DFT results

Crystal  Symmetry  System  Functional  Result
CsAgCl2  P4/nmm, #129  conduction-band electrons  HSE06+SOC  peak relaxation-time-normalized power factor at room temperature 2.5 ×10¹⁰ W/(m K² s); peak relaxation-time-normalized power factor at 600 K 6.8 ×10¹⁰ W/(m K² s); peak relaxation-time-normalized power factor at 900 K 12 ×10¹⁰ W/(m K² s)
Ba2UO2(PO4)2  P-1, #2  -  r²SCAN  averaged Ba self-IFC 85 N/m; averaged U self-IFC 730 N/m; averaged P self-IFC 995 N/m; averaged O self-IFC 301 N/m